Simulation summary

crystal; symmetry; case; theory; conduction-band effective mass [m_e]
SrAl2HfO6; R32; at a pressure of 16 GPa; DFT (LDA); 0.88
ordered Sc0.5In0.25Ga0.25N; P3m1; -; DFT-PBEsol; 0.20